We ran DFT-PBEsol on KMgCuSe2 in P2/c (at 2 GPa) and found that its cell volume per atom is 23.3 Å3/atom.
We ran DFT-PBEsol on Y4Cu4O4SSe3 in P4mm and found that its E_f is -2.04 eV atom⁻¹.
We ran DFT-r2SCAN on Zn2HfO4 in C2/m (-0.5% biaxial strain in the (010) plane) and found that its cell volume per atom is 12.6 Å3/atom.
We ran DFT-r2SCAN on Ba4SeTe3 in Cmmm and found that its maximum first-shell Te–neighbour separation r_max is 3.553 angstrom.
When IrSbSe in Pmn2₁ is calculated with PET-MAD-S 1.6 (machine-learned potential), the G_VRH is 71.34 GPa, the E_VRH is 179.4 GPa, the ν (Hill average) is 0.258, the v_L (polycrystal) is 4.601 km/s, the transverse wave speed c_T in a polycrystalline solid is 2.629 km/s and the θ_D from elastic constants is 314.9 K.
When Sr₄NiPtCu₂P₄ in Imm2 (+2% (001) biaxial strain, out-of-plane dimension fixed) is calculated with DFT-r2SCAN, the ⟨d_NN⟩ is 2.604 angstrom, the smallest first-neighbour distance of phosphorus is 2.222 angstrom and the maximum first-shell P–neighbour separation r_max is 2.446 angstrom.
We ran TM on Cs₂SeI₄ in I4/mmm (-3% (001) biaxial strain) and found that its cell volume per atom is 48.2 Å3/atom.
We ran DFT-PBEsol on Mg4ZnO5 in I4/m and found that its polarization-averaged long-wavelength refractive index is 1.881 and its n_e − n_o is 0.021.
We ran PET-OMAD-S (machine-learned potential) on ScInN₂ in Pmmn and found that its E_f is -0.94 eV atom⁻¹.
When Sc₆N₃SO₂ in C2/m is calculated with SCAN (remark: doubtful: it includes the strain energy of another functional's geometry), the E_f is -2.52 eV atom⁻¹.
We ran r2SCAN+SOC on HfNbV₂C₄ in Pmm2 (at the lattice parameters of HfNbTi₂C₄) and found that its N(E) within ~0.2 eV of E_F is 0.428 states/eV per atom.
When Hf2SiGeO8 in I-4m2 is calculated with MS1, the mixing energy relative to HfSiO₄ and HfGeO₄ in the I41/amd structure is 6.322 meV atom⁻¹.
We ran DFT-r2SCAN on La₂Co₃Ge in R3̄m (at the lattice parameters of La₂Rh₃Ge) and found that its frequency of the lowest Γ-point optical mode (negative values denote imaginary frequencies) is -48.34 cm⁻¹.
When In₂Ga₃As₅ in I4̄m2 (at the lattice parameters of In₂Ga₃Sb₅) is calculated with DFT-PBEsol, the frequency of the lowest Γ-point optical mode (negative values denote imaginary frequencies) is 44.87 cm⁻¹.
We ran RPA@r2SCAN on TiAgZn₂ in Fm3̄m and found that its E_f is -0.08 eV atom⁻¹.
When SnHg₄S₂Te₃ in Cm is calculated with DFT-PBEsol (remark: without LO-TO splitting), the ω_max(Γ) is 292 cm⁻¹.
We ran GFN1-xTB (tight binding) on AlGa₃P₄ in P3m1 (shear strain of +1.8% between the [0001] and [11̄00] directions) (remark: without LO-TO splitting) and found that its ω_max(Γ) is 383 cm⁻¹.
We ran DFT-PBEsol on Sc₄N₃ in Pm3̄m and found that its frequency of the lowest Γ-point optical mode (negative values denote imaginary frequencies) is 239.7 cm⁻¹, its electron-phonon coupling constant λ is 0.247 and its electronic mean free path ℓ at 300 K is 5.871 nm.
When TaPd2Al in P4/mmm (+1% biaxial strain in the (001) plane) is calculated with DFT-r2SCAN, the cell volume per atom is 15.2 Å3/atom.
When W2Mo4RuCu in Pmmm is calculated with PET-OMAD-S (machine-learned potential) (remark: without LO-TO splitting), the ω_max(Γ) is 266 cm⁻¹.
When KGaSe₂ in I4̄2d is calculated with PET-MAD-S 1.6 (machine-learned potential) (remark: without LO-TO splitting), the ω_max(Γ) is 253 cm⁻¹.
We ran r2SCAN+SOC on BaZnIn in C2/m and found that its N(E) within ~0.2 eV of E_F is 0.738 states/eV per atom.
We ran DFT-HSE06 on Sc₂ZnGeN₄ in I4̄ (+0.8% (110) biaxial strain) and found that its calculated electronic band gap is 3.97 eV.
We ran r2SCAN+rVV10 on SnGeIn₂S₅ in R3m and found that its elastic stiffness c33 is 25.92 GPa, its elastic stiffness c44 is 15.24 GPa and its ν (Hill average) is 0.289.